Formula, Symmetry, System, Functional, Remark, Result
Cu2Ni3Co(11-20) surface, P3m1, slab thickness = 3.7 Å, PET-OMat-S (machine-learned potential), -, surface energy 2.21 J/m2
CdHgZnTe3, P3m1, "In substituting for Zn (site 2 of 2), 1 in 8", GGA-PBEsol, doubtful, substitution energy 0.59 eV
MnMoNbTa, P4mm, "Fe incorporated on the Mn sublattice (FeMn), substitution level 1/8", r²SCAN, -, substitution energy 0.26 eV
KScTl2I6, R3, "Te substituting for I (site 1 of 2), 1 in 18", r²SCAN+rVV10, -, substitution energy 2.16 eV
AuBa2O2Br, R-3m, "neutral Au-on-Br antisite (AuBr), calculated in a cell of 24 atoms", r²SCAN, -, calculated widest gap near the Fermi level 2.566 eV; calculated gap between filled and empty levels 2.566 eV
Ca2MgNi2, C2/m, -, rev-vdW-DF2, -, density of states within about 0.4 eV of the Fermi level 0.506 states/eV per atom
VTi3N4, Cmmm, -, r²SCAN, -, density of states within about 0.4 eV of the Fermi level 0.479 states/eV per atom
Pd7Sr3Si2, C2/m, -, r²SCAN, -, lattice constant a 9.918 Å; lattice constant b 5.729 Å; lattice constant c 8.804 Å
Mn3Ge2, R-3m, "(10-11) surface, 12.6 Å film", r²SCAN, -, net magnetic moment 1.78 μB/atom
SrPSe3(100) surface, P2_1/c, slab thickness = 11.5 Å, GGA-PBEsol, -, surface energy 0.23 J/m2
Ag3Pd5, Amm2, -, EAM (force field), -, volume 15.5 Å³/atom
Hf5S7Se3, Cm, "sheet, 1 layer", HSE06+D3(BJ), -, ionization energy 6.55 eV
MgGe2I6, C2/m, "sheet, 1 layer", r²SCAN+rVV10, -, mean distance to the nearest neighbour 2.957 Å; height between the outermost atoms 3.534 Å; lattice constant a 4.203 Å; lattice constant b 21.89 Å
Zr4NiCu, I422, -, r²SCAN, -, density of states within about 0.2 eV of the Fermi level 1.007 states/eV per atom
Co2CaSi2(100) surface, I4/mmm, slab thickness = 9.6 Å, HSEsol, -, density of states within about 0.2 eV of the Fermi level 0.347 states/eV per atom
Pt2NiAgCu8, P2/m, "neutral Cu vacancy (site 3 of 5), 24-atom cell", GGA-PBEsol, -, density of states within about 0.4 eV of the Fermi level 0.639 states/eV per atom
NbZnLaBaO6, P1, -, HSE, -, calculated widest gap near the Fermi level 4.938 eV; calculated gap between filled and empty levels 4.938 eV
CeSb, Fm-3m, "(110) surface, 13.3 Å film", GGA-PBEsol, -, density of states within about 0.2 eV of the Fermi level 4.554 states/eV per atom; spin polarisation near the Fermi level 89.19 %; largest spin moment on one atom 0.934 μB
Rh2EuGe2(100) surface, I4/mmm, slab thickness = 8.2 Å, HSE, -, work function 4.03 eV
CrCl3, -, 2D slab, PBEsol+SOC, -, "largest spin moment on one atom 2.836 μB; largest orbital moment on one atom, in size 0.020 μB"
Rb2As3, Fmmm, "neutral O in an interstitial position (O_{i}), calculated in a cell of 30 atoms", r²SCAN, -, largest shift of a host atom 0.330 Å
MgBi2, C2/m, "neutral Bi-on-Mg antisite, 36-atom cell, Bi-rich", r²SCAN, "doubtful: the cells may differ in a second way, such as a distortion that only some of them made, so their differences needn't come from the stated change", formation energy 0.78 eV
Au5Al, P-62m, "(10-10) surface, 8.6 Å film", MACE-MPA-0 (machine-learned potential), -, surface energy 0.76 J/m2
AlTaN2(11-20) surface, P3m1, slab thickness = 4.7 Å, HSE, doubtful, calculated band gap 0.58 eV
Ga4B3P7, Cm, "neutral P vacancy defect (VP) (site 5 of 7), calculated in a cell of 42 atoms", r²SCAN+D3(BJ), -, net spin moment of the cell 1 μB; largest spin moment on one atom 0.331 μB
Mo7Nb, R-3m, "neutral Nb vacancy defect (VNb), Mo-rich limit, 32-atom supercell", GGA-PBEsol, -, formation energy 3.20 eV
PdCoTi4, P4/mmm, "neutral Ti vacancy defect (VTi) (14-fold site), calculated in a cell of 24 atoms", r²SCAN, -, mean outward shift of the defect site's first shell of neighbours -0.020 Å; largest shift of a host atom 0.095 Å
IrMoZrHf(110) surface, F-43m, slab thickness = 11.5 Å, r²SCAN, -, surface energy 2.41 J/m2
Ti3CAsN, P-3m1, "neutral N-on-As antisite (NAs), pure-element reservoirs, 48-atom supercell", r²SCAN, -, formation energy 0.32 eV
SrGd2Al2O7, I4/mmm, "neutral Al vacancy, 48-atom cell", DD-PBE0, doubtful, calculated widest gap near the Fermi level 4.718 eV; calculated gap between filled and empty levels 0.854 eV; net spin moment of the cell 53 μB; largest spin moment on one atom 6.931 μB
SrLi2Se2, P-3m1, "neutral Sr vacancy defect (VSr), pure-element reservoirs, 30-atom supercell", vdW-DF2, doubtful: it includes the strain energy of another functional's geometry, formation energy 6.43 eV
In4Ga3As4Sb3, R3m, -, r²SCAN, -, lattice constant a 4.328 Å; lattice constant c 74.51 Å